{"compound": "stannite Cu2GeHgS4", "space_group": "I-42m", "method": "optPBE-vdW", "remark": "without LO-TO splitting", "highest optical phonon frequency at Γ [cm-1]": 341}
{"compound": "Al2Ru3Ta", "space_group": "P4/mmm", "method": "DFT (PBEsol)", "compression modulus [GPa]": 237}